Simulation summary

Q: What does r2SCAN give for a Ba$_{2}$SrO$_{3}$(10$\bar{1}$1) slab (No. 164) (top layer a half-occupied layer of Ba, then O and Ba and, on the other side, top layer a half-occupied layer of Ba, then O and Sr)?
A: The mean surface excess energy per unit area is 0.61 J/m^2 and the mean tensile surface stress averaged over in-plane directions is 1.0 N/m.

Q: What does r2SCAN give for an YPdAu$_{2}$(0 1 0) slab (No. 59) (top layer 2 Au, then YPd and, on the other side, top layer YPd, then 2 Au)?
A: The mean surface excess energy per unit area is 1.36 J/m^2 and the mean tensile surface stress averaged over in-plane directions is 1.9 N/m.

Q: What does r2SCAN give for the (110) surface of Sr2SnO4 (P42/ncm) (ending in Sr2SnO4 over O and, on the other side, ending in O over Sr)?
A: The mean surface excess energy per unit area is 1.08 J/m^2, the energy of occupied surface states above the valence band maximum is 0.46 eV, the lowest empty surface level below the bottom of the conduction band is 0.64 eV and the mean tensile surface stress averaged over in-plane directions is 1.2 N/m.

Task: estimate the r2SCAN result for a tetragonal Ru$_{2}$Sn$_{3}$(1 0 2) slab (top layer Sn, then Sn and Sn and, on the other side, top layer Sn, then Sn and 2 Ru).
Answer: mean surface excess energy per unit area 1.31 J/m^2 and mean tensile surface stress averaged over in-plane directions 1.5 N/m

Task: estimate the r2SCAN result for a Dion–Jacobson RbNdTa$_{2}$O$_{7}$(1 0 0) slab (No. 123) (top layer RbNdO$_{2}$, then Ta$_{2}$O$_{5}$ and, on the other side, top layer Ta$_{2}$O$_{5}$, then RbNdO$_{2}$).
Answer: mean surface excess energy per unit area 0.80 J/m^2 and mean tensile surface stress averaged over in-plane directions -0.2 N/m

Q: What does r2SCAN+rVV10 give for a Na$_{2}$YbCdSb$_{2}$(0 1 0) slab (No. 26) (top layer Na, then Na and, on the other side, top layer Sb, then Na)?
A: The mean surface excess energy per unit area is 0.64 J/m^2 and the mean tensile surface stress averaged over in-plane directions is 0.6 N/m.

Task: estimate the r2SCAN result for the (011) surface of YCoC2 (Amm2) (ending in Y over C and, on the other side, ending in Co over C).
Answer: mean surface excess energy per unit area 2.39 J/m^2 and mean tensile surface stress averaged over in-plane directions 1.3 N/m

Task: estimate the r2SCAN result for an Ag$_{2}$MgSiS$_{4}$(1 1 2) slab (No. 82) (top layer S, then 2 S and, on the other side, top layer S, then Ag$_{2}$MgSi).
Answer: mean surface excess energy per unit area 0.59 J/m^2, energy of occupied surface states above the valence band maximum 0.54 eV and mean tensile surface stress averaged over in-plane directions 0.0 N/m

Q: What does r2SCAN give for a ScZn$_{12}$(1 0 0) slab (No. 139) (top layer ScZn$_{4}$, then Zn and, on the other side, top layer Zn, then Zn and 4 Zn)?
A: The mean surface excess energy per unit area is 1.12 J/m^2 and the mean tensile surface stress averaged over in-plane directions is 2.2 N/m.

Q: What does r2SCAN give for an YNi$_{4}$In(1 1 1) slab (No. 216) (top layer a half-occupied layer of In, then Ni and, on the other side, top layer a half-occupied layer of In, then 3 Ni)?
A: The mean surface excess energy per unit area is 1.76 J/m^2 and the mean tensile surface stress averaged over in-plane directions is 1.9 N/m.

Q: What does r2SCAN give for a Zn$_{2}$Si$_{2}$AsP$_{3}$(1 0 0) slab (No. 5) (top layer a half-occupied layer of AsP, then ZnSi)?
A: The mean surface excess energy per unit area is 1.16 J/m^2, the lowest empty surface level below the bottom of the conduction band is 0.61 eV and the mean tensile surface stress averaged over in-plane directions is 1.5 N/m.

Q: What does r2SCAN give for a ScFeGe(11$\bar{2}$1) slab (No. 189) (top layer 2 Ge, then 2 Sc and, on the other side, top layer Fe, then Ge)?
A: The mean surface excess energy per unit area is 1.55 J/m^2 and the mean tensile surface stress averaged over in-plane directions is 0.9 N/m.

Q: What does r2SCAN give for the (100) surface of Ni5Sb2 (C2/m) (ending in 2 Ni over NiSb, NiSb, 2 Ni and 2 Ni and, on the other side, ending in NiSb over NiSb, 2 Ni and 2 Ni)?
A: The mean surface excess energy per unit area is 1.36 J/m^2 and the mean tensile surface stress averaged over in-plane directions is 1.9 N/m.

Q: What does r2SCAN+rVV10 give for an Ag$_{2}$HgSnSe$_{2}$S$_{2}$(1 1 1) slab (No. 42) (top layer a half-occupied layer of Hg, then S and, on the other side, top layer a half-occupied layer of Hg, then Se)?
A: The mean surface excess energy per unit area is 0.41 J/m^2 and the mean tensile surface stress averaged over in-plane directions is 0.0 N/m.

Q: What does r2SCAN give for a La$_{2}$RhAl$_{3}$(10$\bar{1}$1) slab (No. 194) (top layer Al, then Rh and, on the other side, top layer La, then La and 2 Al)?
A: The mean surface excess energy per unit area is 1.21 J/m^2 and the mean tensile surface stress averaged over in-plane directions is 1.5 N/m.

Q: What does r2SCAN+rVV10 give for the (10-11) surface of Ba3YMnS6 (R-3c) (ending in S over Mn and, on the other side, ending in S over Ba)?
A: The mean surface excess energy per unit area is 0.81 J/m^2 and the mean tensile surface stress averaged over in-plane directions is 0.4 N/m.

Q: What does r2SCAN give for a tetragonal Ruddlesden–Popper La$_{4}$Ni$_{3}$O$_{10}$(0 0 1) slab (top layer NiO$_{2}$, then La and, on the other side, top layer LaO, then NiO$_{2}$, LaO, NiO$_{2}$, La and O)?
A: The mean surface excess energy per unit area is 1.38 J/m^2 and the mean tensile surface stress averaged over in-plane directions is 2.6 N/m.

Q: What does r2SCAN give for a ZrPd$_{2}$Pt$_{5}$(1 0 1) slab (No. 139) (top layer a half-occupied layer of Pt, then Pt and Pt and, on the other side, top layer a half-occupied layer of Pt, then Pd, Pt and Zr)?
A: The mean surface excess energy per unit area is 2.11 J/m^2 and the mean tensile surface stress averaged over in-plane directions is 2.4 N/m.

Task: estimate the r2SCAN result for an YScAl$_{4}$(1 0 0) slab (No. 216) (top layer 2 Al, then Y and, on the other side, top layer Sc, then 2 Al).
Answer: mean surface excess energy per unit area 1.59 J/m^2 and mean tensile surface stress averaged over in-plane directions 1.3 N/m

Task: estimate the r2SCAN+rVV10 result for the (100) surface of Sr(XeF2)3(PF6)2 (C2/m) (ending in 2 F (out of 3 F) over 2 Xe and F and, on the other side, ending in 3 F over F, 2 Xe, F, 2 Xe, F (out of 3 F) and F).
Answer: mean surface excess energy per unit area 0.29 J/m^2, energy of occupied surface states above the valence band maximum 0.30 eV and mean tensile surface stress averaged over in-plane directions 0.1 N/m

Q: What does r2SCAN give for an Y$_{2}$Zr$_{3}$Zn$_{2}$(10$\bar{1}$1) slab (No. 160) (top layer Zr, then Y and, on the other side, top layer Zn, then Y)?
A: The mean surface excess energy per unit area is 1.52 J/m^2 and the mean tensile surface stress averaged over in-plane directions is 1.7 N/m.

Task: estimate the r2SCAN+rVV10 result for a Tb$_{6}$FeSb$_{2}$(11$\bar{2}$0) slab (No. 189) (top layer Tb, then 2 Tb and, on the other side, top layer 2 Tb, then FeSb$_{2}$).
Answer: mean surface excess energy per unit area 1.12 J/m^2 and mean tensile surface stress averaged over in-plane directions 1.0 N/m

Q: What does r2SCAN give for a NiPtSi$_{2}$(1 0 0) slab (No. 11) (top layer a half-occupied layer of Si, then Si and 2 Ni and, on the other side, top layer a half-occupied layer of Si, then 2 Pt)?
A: The mean surface excess energy per unit area is 2.08 J/m^2 and the mean tensile surface stress averaged over in-plane directions is 2.6 N/m.

Task: estimate the r2SCAN result for a Mg$_{7}$In(0 0 1) slab (No. 139) (top layer 2 Mg, then 2 Mg and MgIn and, on the other side, top layer 2 Mg, then MgIn).
Answer: mean surface excess energy per unit area 0.81 J/m^2 and mean tensile surface stress averaged over in-plane directions 0.7 N/m

Task: estimate the r2SCAN result for a Ni$_{4}$Al$_{3}$Ge(10$\bar{1}$1) slab (No. 146) (top layer NiAl, then NiAl and NiAl and, on the other side, top layer NiGe, then NiAl).
Answer: mean surface excess energy per unit area 1.71 J/m^2 and mean tensile surface stress averaged over in-plane directions 2.2 N/m

Q: What does r2SCAN+rVV10 give for the (110) surface of C12H16AgBF4N4O2 (P-4) (ending in F over HF, AgB, F (out of HF) and N and, on the other side, ending in H (out of HF) over N, C, CH and H2N)?
A: The mean surface excess energy per unit area is 0.31 J/m^2, the lowest empty surface level below the bottom of the conduction band is 1.03 eV and the mean tensile surface stress averaged over in-plane directions is -0.1 N/m.

Q: What does r2SCAN give for a Th3P4-type Nd$_{3}$S$_{4}$(1 1 0) slab (top layer Nd, then S and, on the other side, top layer S, then Nd)?
A: The mean surface excess energy per unit area is 0.83 J/m^2 and the mean tensile surface stress averaged over in-plane directions is 0.0 N/m.

Q: What does r2SCAN give for a Sc$_{2}$TaRu$_{3}$(1 1 0) slab (No. 65) (top layer Sc, then Ru and Sc and, on the other side, top layer Ru, then Ta)?
A: The mean surface excess energy per unit area is 2.58 J/m^2 and the mean tensile surface stress averaged over in-plane directions is 0.9 N/m.

Task: estimate the r2SCAN result for the (103) surface of CaAu4Al8Si (P4mm) (ending in half a plane of Al over Al, Al and Si and, on the other side, ending in half a plane of Al over Al and Au).
Answer: mean surface excess energy per unit area 1.16 J/m^2 and mean tensile surface stress averaged over in-plane directions 0.3 N/m

Q: What does r2SCAN give for a Cu$_{2}$ZnSiSe$_{2}$S$_{2}$(1 1 0) slab (No. 5) (top layer a half-occupied layer of Se, then Cu and, on the other side, top layer a half-occupied layer of Se, then Zn)?
A: The mean surface excess energy per unit area is 0.62 J/m^2, the energy of occupied surface states above the valence band maximum is 0.18 eV, the lowest empty surface level below the bottom of the conduction band is 0.63 eV and the mean tensile surface stress averaged over in-plane directions is -0.1 N/m.

Task: estimate the r2SCAN result for the (210) surface of CdZn3S4 (P-43m) (ending in Cd (out of CdZn) over S, half a plane of Zn and S and, on the other side, ending in half a plane of Zn over S, Zn (out of CdZn) and S).
Answer: mean surface excess energy per unit area 0.65 J/m^2 and mean tensile surface stress averaged over in-plane directions 0.0 N/m

Q: What does r2SCAN+rVV10 give for an Ag$_{2}$HgGeTe$_{2}$Se$_{2}$(0 0 1) slab (No. 42) (top layer a half-occupied layer of Ag, then 2 Se and, on the other side, top layer a half-occupied layer of Ag, then 2 Te)?
A: The mean surface excess energy per unit area is 0.36 J/m^2 and the mean tensile surface stress averaged over in-plane directions is 0.2 N/m.